When the elementary step SiClCH3* → SiCH3* + Cl* at the Co/Si-terminated (100) surface of CoSi is calculated with harmonic transition-state theory on rev-vdW-DF2 (remark: this method missed its lab check on barriers), the log10(k_1/s⁻¹), forward step, T = 200 °C is 11.2, the log10(k_1/s⁻¹), forward step, T = 300 °C is 11.4, the log10(k_1/s⁻¹), forward step, T = 400 °C is 11.6 and the log10 of the site-normalized backward rate constant in s⁻¹ at unit coverages, 300 °C is 12.2.